Computed values

Calculations on AgCd3 (P63/mmc) with r²SCAN yield a density of 9.32 g/cm³, an energy above competing phases of -5 meV/atom, a cohesive energy of 1.57 eV/atom and a states at Fermi level of 0.24 per eV per atom. With r2SCAN, static, by perturbation theory, we obtain for 4H-GaSe a largest static d for like polarisations of 0.98 pm/V and a powder-averaged static d of 0.81 pm/V. With Boltzmann equation in the hybrid HSE06, we obtain for CaSiTeO6 (P6322) a share of the lattice thermal conductivity that is tunnelling between modes at 300 K by the Boltzmann equation in HSE06 of 1.36 %, a ratio of the best direction's lattice thermal conductivity to the worst's at 300 K by the Boltzmann equation in HSE06 of 3.12, a lattice thermal conductivity in its worst direction at 300 K by the Boltzmann equation in HSE06 of 6.53 W/(m K), a mean width of the phonons, as a share of their frequency, at 300 K by the Boltzmann equation in HSE06 of 0.85 % and a mean lattice thermal conductivity in HSE06 at 300 K of 15.8 W/(m K). With r2SCAN+rVV10, we obtain for Tl$_{2}$SeO$_{3}$ (P$\bar{3}$) a volume of 20.0 Å³/atom. Calculations on ZnSb$_{2}$ (P4$_{1}$2$_{1}$2) with r²SCAN yield a bulk modulus of 44 GPa. Calculations on ordered Hf$_{0.5}$Zr$_{0.5}$ (P$\bar{6}$m2) with r²SCAN yield a volume of 22.9 Å³/atom. With HSE, we obtain for BeMgS$_{2}$ (Pna2$_{1}$) (temperature: 300) a lattice thermal conductivity along c at 300 K by the Boltzmann equation in HSE06 of 18.14 W/(m K). Calculations on Ti$_{4}$Sc$_{7}$N$_{12}$(013) surface (P$\bar{1}$) with r²SCAN yield a work function of 2.95 eV. With r²SCAN, we obtain for Al$_{3}$TlTe$_{5}$ (R32) (temperature: 300) a lattice thermal conductivity along c at 300 K by the Boltzmann equation in r2SCAN of 0.69 W/(m K). Calculations on 10H-SiC (P3m1) with r²SCAN yield a largest coupling of a longitudinal thickness vibration of 0.0 %, a largest longitudinal piezoelectric strain coefficient of 0.1 pC/N, a largest longitudinal piezoelectric stress coefficient of 0.07 C/m², a largest transverse coefficient e31,f of a clamped film of 0.03 C/m², a largest longitudinal piezoelectric voltage coefficient of 1.5 mV m/N and a largest harvesting figure e31,f²/ε of 0.0 GPa. Calculations on BeMg$_{2}$TeSe$_{2}$ (Imm2) (temperature: 300) with r2SCAN+rVV10 yield a lattice thermal conductivity in its best direction at 300 K by the Boltzmann equation in r2SCAN of 20.46 W/(m K), a mean lattice thermal conductivity with one isotope of each element at 300 K by the Boltzmann equation in r2SCAN of 18.22 W/(m K), a share of the heat-carrying phonons' scattering that is by four-phonon collisions at 300 K by the Boltzmann equation in r2SCAN of 11.1 %, a free path beyond which half of the heat is carried at 300 K by the Boltzmann equation in r2SCAN of 115.4 nm, a lattice thermal conductivity along a at 300 K by the Boltzmann equation in r2SCAN of 20.46 W/(m K) and a lattice thermal conductivity along b at 300 K by the Boltzmann equation in r2SCAN of 14.58 W/(m K). Calculations on Sn$_{2}$HgCu$_{5}$Te$_{4}$Se$_{4}$(111) surface (P$\bar{4}$2m) with r²SCAN yield a surface energy of 0.38 J/m2. With r²SCAN, we obtain for PdPo$_{7}$O$_{16}$ (P1) a formation energy of -0.97 eV/atom. With r²SCAN, we obtain for AlMgRbP$_{2}$ (P2/m) (temperature: 300) a lattice thermal conductivity in its best direction at 300 K by the Boltzmann equation in r2SCAN of 6.77 W/(m K), a mean lattice thermal conductivity with one isotope of each element at 300 K by the Boltzmann equation in r2SCAN of 4.97 W/(m K), a share of the heat-carrying phonons' scattering that is by four-phonon collisions at 300 K by the Boltzmann equation in r2SCAN of 8.0 %, a free path beyond which half of the heat is carried at 300 K by the Boltzmann equation in r2SCAN of 17.1 nm, a lattice thermal conductivity along a at 300 K by the Boltzmann equation in r2SCAN of 5.51 W/(m K) and a lattice thermal conductivity along b at 300 K by the Boltzmann equation in r2SCAN of 6.77 W/(m K). Calculations on Mn$_{4}$Li$_{3}$As$_{4}$ (P$\bar{4}$2m) with r²SCAN yield a shear modulus of 20 GPa and a Young's modulus of 51 GPa. Calculations on CoBO$_{3}$(010) surface (Ama2) with r²SCAN yield an ionization potential of 7.41 eV.